Computed values

Formula	Symmetry	Theory	Remark	Highest optical phonon frequency at Γ [cm-1]
AuAlTiSe4	I-4, No. 82	GGA-PBEsol	without LO-TO splitting	343